Calculated properties

According to Boltzmann equation in PET-OMat, on a structure that the potential relaxed and DFT didn't, CaV3O7 [Pnma] (temperature: 300, grain: 20) has a mean lattice thermal conductivity in grains of 20 nm at 300 K by the Boltzmann equation in a learned potential of 2.09 W/(m K).
According to Boltzmann equation in PET-MAD, on a structure that the potential relaxed and DFT didn't, tetragonal CuCd2GaSe4 [I-42m] (temperature: 300, grain: 20) has a mean lattice thermal conductivity in grains of 20 nm at 300 K by the Boltzmann equation in a learned potential of 1.06 W/(m K).
At the Boltzmann equation in PET-MAD, on a structure that the potential relaxed and DFT didn't level, ZnGa2O4 [Fd-3m] (temperature: 300, grain: 20) shows a mean lattice thermal conductivity in grains of 20 nm at 300 K by the Boltzmann equation in a learned potential of 5.15 W/(m K).